Computed values

When NiCo2SiGe in P-6m2 (+3% biaxial strain in the (0001) plane) is calculated with PBE, the strain normal to the (0001) plane is -1.671 %. We ran rigid-ion Morse (force field) on rutile GeO2 (+6.75% shear strain between [100] and [001]) and found that its energy relative to the unstrained cell is 22.59 meV/atom and its shear stress is 11.36 GPa. We ran PBE on HfWO5 in I4mm (remark: doubtful: it includes the strain energy of another functional's geometry) and found that its formation energy is -2.56 eV/atom. We ran PBEsol on rock-salt TaC in Fm-3m and found that its density of states within about 0.2 eV of the Fermi level is 0.308 states/eV per atom, its mean Fermi velocity is 9.815 10⁵ m/s, its shear modulus (Hill average) is 227.9 GPa, its Young's modulus (Hill average) is 560.6 GPa, its elastic constant C11 is 770.0 GPa and its elastic constant C12 is 134.1 GPa. As measured, it has a shear modulus of 221 GPa, a Young's modulus of 560 GPa, a C11 of 595 GPa (B1, single crystal, ultrasonics) and a C12 of 150 GPa (B1, single crystal, neutron data). We ran PBE on Ta2NbCN2 in Imm2 and found that its longest distance from C to its first shell of neighbours is 2.196 Å. When ordered Mg0.5Zn0.5Te in Cm (Cm order with 54% unlike pairs) is calculated with PBE, the volume is 31.8 Å³/atom. When YScIn2N4 in R-3m (R-3m order with 0% unlike pairs) is calculated with PET-MAD-S 1.6 (machine-learned potential), the formation energy is -1.01 eV/atom. When KNaCl2 in P-3m1 (+1.5% biaxial strain in the (0001) plane, other dimensions held) is calculated with GW (G₀W₀@PBE), the calculated smallest direct gap is 7.751 eV.